Task: estimate the r2SCAN result for perovskite Mn2CrSbO6.
Answer: density 5.97 g/cm³, energy above competing phases 82 meV/atom and cohesive energy 4.88 eV/atom

Q: What does r2SCAN give for Zr4Fe2N (Fd-3m)?
A: The density is 7.08 g/cm³, the energy above competing phases is 55 meV/atom, the cohesive energy is 5.89 eV/atom and the states at Fermi level is 0.72 per eV per atom.

Q: What does r2SCAN+U give for pyrochlore Lu2V2O7?
A: The density is 7.71 g/cm³ and the energy above competing phases is 35 meV/atom.

Task: estimate the HSE06 result for PbNd3O6 (R-3).
Answer: density 7.17 g/cm³ and energy above competing phases 40 meV/atom

Task: estimate the r2SCAN+rVV10 result for Li8Pb3 (R-3m).
Answer: density 5.48 g/cm³, energy above competing phases -3 meV/atom, cohesive energy 2.41 eV/atom and states at Fermi level 0.19 per eV per atom

Q: What does optB86b-vdW give for LiSbO3 (R-3)?
A: The density is 5.12 g/cm³ and the energy above competing phases is 23 meV/atom.

Task: estimate the r2SCAN result for Heusler Pd2HfIn.
Answer: density 11.99 g/cm³, energy above competing phases -26 meV/atom, cohesive energy 4.97 eV/atom and states at Fermi level 0.55 per eV per atom

Task: estimate the r2SCAN result for Sr2PrSbO6 (Fm-3m).
Answer: density 5.71 g/cm³ and energy above competing phases 97 meV/atom
Experimentally, Sr2PrSbO6 (tetragonal) has a density of 6.02 g/cm³.